Simulation summary

When the self-adatom on the (100) surface of face-centered cubic copper (bulk-terminated surface) is calculated with DFT-PBEsol (remark: not checked against measurements), the formation energy (against the bulk) is 0.70 eV.